First-principles data

Task: estimate the r²SCAN result for vanadium platinum boride (V3PtB4) (Pmmm, No. 47) ((001) plane strained biaxially by -3%).
Answer: longest Pt bond length in the first coordination shell 2.411 angstrom and ε_zz (z normal to the (001) plane) 3.690 %

Task: estimate the HSE06 result for CsRbK2Pt2Te4 (C2, No. 5) ((010) plane strained biaxially by -1%).
Answer: longest Pt bond length in the first coordination shell 2.646 angstrom and ε_zz (z normal to the (010) plane) 0.527 %